thermal ALD of Mo on Mo(110) from Mo(C6H6)2, then CH3CH2I, then H2, doses: 10 Pa for 2 s then 100 Pa for 10 s then 100 Pa for 10 s, with 5 s purges | a mean-field microkinetic model on rev-vdW-DF2 (worse than guessing on published processes) (remark: this model missed its lab check; the model has no sink for the precursor's carbon, so any that stays limits growth; no growth of Mo, with solid MoC favoured; that may be false, as this functional puts deposition too far uphill) | net Mo growth per cycle (200 °C) 0.00 atoms/nm² | net Mo growth per cycle (300 °C) 0.00 atoms/nm²